Simulation summary

amorphous indium gallium zinc oxide with an atomic ratio of In:Ga:Zn = 2:1:3, Zn atom (bonded to 4 O; 3.27 Å from the defect) at an O vacancy (charge 0; the missing O was bonded to 3 In and 1 Zn; nearest metals In at 1.9 Å, Zn at 2.3 Å, In at 2.4 Å, In at 2.5 Å and Zn at 2.8 Å) by DFT (r2SCAN) (remark: such values missed their lab check; a learned potential made the glass; it may ionize in a larger cell; the sign means little, as η is near 1) => C_Q (e²qQ/h) of ⁶⁷Zn 24.6 MHz, asymmetry η$_{Q}$ of the quadrupole coupling tensor 0.92
a-Ga-Zn-O (cation ratio Ga:Zn = 1:2), Zn atom (bonded to 4 O; 2.85 Å from the defect) at interstitial H (charge +1; as a hydroxyl; nearest metals Zn at 2.4 Å, Zn at 2.4 Å, Zn at 2.4 Å, Ga at 2.6 Å and Zn at 2.8 Å) by HSE06 on r2SCAN geometries (remark: such values missed their lab check; a learned potential made the glass; includes a lasting rearrangement of the glass) => C_Q (e²qQ/h) of ⁶⁷Zn 23.9 MHz
amorphous indium gallium zinc oxide with an atomic ratio of In:Ga:Zn = 1:4:1, Zn atom (bonded to 4 O at 1.91 to 2.11 Å), melt-quench model no. 8, without defects by r2SCAN with semicore states (remark: such values missed their lab check; a learned potential made the glass) => C_Q (e²qQ/h) of ⁶⁷Zn -25.1 MHz
amorphous InGaZnO4, Zn atom (bonded to 4 O; 2.71 Å from the defect) at an O vacancy with one H 2.2 Å away (charge -1; as H on metal; the missing O was bonded to 1 Ga and 2 Zn; the metals nearest to the vacant site are Zn at 1.6 Å, Ga at 1.7 Å, Zn at 1.7 Å, Zn at 2.7 Å and Zn at 3.3 Å) by DFT (r2SCAN) (remark: such values missed their lab check; a learned potential made the glass; it may ionize in a larger cell; metals trap two of the electrons, and in HSE06 such forms are almost never as stable as charge +1) => C_Q (e²qQ/h) of ⁶⁷Zn 12.7 MHz, asymmetry η$_{Q}$ of the quadrupole coupling tensor 0.32
amorphous In-Zn oxide (In:Zn = 1:2), Zn atom (neighbours O at 1.95, 1.96, 1.98 and 1.99 Å; nearest metal Zn at 2.81 Å; 2.31 Å from the defect) at interstitial H (charge +1; as a hydroxyl; nearest metals Zn at 2.3 Å, Zn at 2.4 Å, Zn at 2.6 Å, Zn at 2.6 Å and Zn at 2.6 Å) by DFT (r2SCAN) (remark: such values missed their lab check; a learned potential made the glass) => C_Q (e²qQ/h) of ⁶⁷Zn 28.5 MHz, asymmetry η$_{Q}$ of the quadrupole coupling tensor 0.11
amorphous In-Ga-Zn oxide (In:Ga:Zn = 1:3:6), Zn atom (bonded to 4 O at 1.87 to 2.29 Å), defect-free, quenched sample 5 by LAK on r2SCAN geometries (remark: such values missed their lab check; a learned potential made the glass) => C_Q (e²qQ/h) of ⁶⁷Zn 36.8 MHz
amorphous indium gallium zinc oxide with an atomic ratio of In:Ga:Zn = 1:1:2, Zn atom (bonded to 4 O at 1.88 to 2.39 Å), melt-quench model no. 7, without defects by r2SCAN with semicore states (remark: such values missed their lab check; a learned potential made the glass) => C_Q (e²qQ/h) of ⁶⁷Zn 57.8 MHz
a-In-Zn-O (cation ratio In:Zn = 2:1), Zn atom (bonded to 4 O; 3.83 Å from the defect) at interstitial H (charge -1; as a hydroxyl; nearest metals Zn at 2.5 Å, Zn at 2.6 Å, Zn at 2.6 Å, In at 2.7 Å and In at 2.8 Å) by HSE06 on r2SCAN geometries (remark: such values missed their lab check; a learned potential made the glass; it may ionize in a larger cell; metals trap two of the electrons, and in HSE06 such forms are almost never as stable as charge +1) => C_Q (e²qQ/h) of ⁶⁷Zn 26.4 MHz
a-In-Zn-O (cation ratio In:Zn = 5:1), Zn atom (bonded to 4 O at 1.93 to 1.98 Å), melt-quench model no. 7, without defects by r2SCAN with semicore states (remark: such values missed their lab check; a learned potential made the glass) => C_Q (e²qQ/h) of ⁶⁷Zn 12.3 MHz
a-Ga-Zn-O (cation ratio Ga:Zn = 2:1), Zn atom (bonded to 4 O; 2.72 Å from the defect) at interstitial H (charge +1; as a hydroxyl; nearest metals Zn at 2.4 Å, Zn at 2.5 Å, Ga at 2.6 Å, Zn at 2.7 Å and Ga at 3.0 Å) by DFT (r2SCAN) (remark: such values missed their lab check; a learned potential made the glass; includes a lasting rearrangement of the glass) => C_Q (e²qQ/h) of ⁶⁷Zn -26.0 MHz, asymmetry η$_{Q}$ of the quadrupole coupling tensor 0.29
a-Ga-Zn-O (cation ratio Ga:Zn = 1:1), Zn atom (bonded to 4 O; 2.59 Å from the defect) at an O vacancy holding two H (charge +2; as one H on metal and a hydroxyl; the missing O was bonded to 2 Ga and 1 Zn; nearest metals Ga at 1.8 Å, Zn at 2.2 Å, Ga at 2.9 Å, Zn at 3.1 Å and Ga at 3.2 Å) by DFT (r2SCAN) (remark: such values missed their lab check; a learned potential made the glass) => C_Q (e²qQ/h) of ⁶⁷Zn -17.7 MHz, asymmetry η$_{Q}$ of the quadrupole coupling tensor 0.86
a-In-Zn-O (cation ratio In:Zn = 1:5), Zn atom (bonded to 4 O; 3.85 Å from the defect) at an O vacancy holding one H (charge +1; as H on metal; the missing O was bonded to 2 In and 2 Zn; nearest metals Zn at 2.0 Å, Zn at 2.0 Å, In at 2.2 Å, In at 2.9 Å and Zn at 3.2 Å) by LAK on r2SCAN geometries (remark: such values missed their lab check; a learned potential made the glass) => C_Q (e²qQ/h) of ⁶⁷Zn 15.9 MHz